Compound  Symmetry  Method  Result
Sr2Zn3Al4Ge  #115  DFT-r2SCAN  mean atomic volume 20.7 Å^3/atom
Ca3GaN  #221  DFT-r2SCAN  number of 4s electrons per gallium atom in filled states 1.7; normalized first moment of the occupied Ga 4s projected density of states about EF -5.68 eV; number of 4p electrons per gallium atom in filled states 3.1; normalized first moment of the occupied Ga 4p projected density of states about EF -0.79 eV; number of 2p electrons per nitrogen atom in filled states 4.9; normalized first moment of the occupied N 2p projected density of states about EF -1.69 eV
LaZn12  I4/mmm  DFT-r2SCAN  width of the hyperbolic region 0.00 eV; mean imaginary part of the interband dielectric function from 800 to 2500 nm 45
SrZn2P2  #164  DFT-r2SCAN  mn* parallel to the (001) plane 0.25 m_e; effective mass of electrons along the crystallographic c axis 1.5 m_e